An Y atom occupying an Al lattice site complexed with interstitial N in AlN (charge +1, spin 1, about C1 symmetry) was studied in r2SCAN on HSE06 geometries, where its net spin on all the Al atoms equals 0.12 electrons, its net spin on all the N atoms equals 1.83 electrons and its net spin on all the Y atoms equals 0.05 electrons. A Hf atom occupying an Al lattice site complexed with an Al vacancy defect in corundum (Al2O3) (charge -1, spin 1/2, about C1 symmetry) was studied in HSE06, where its net spin on all the Al atoms equals -0.02 electrons, its net spin on all the Hf atoms equals 0.00 electrons and its net spin on all the O atoms equals 1.02 electrons.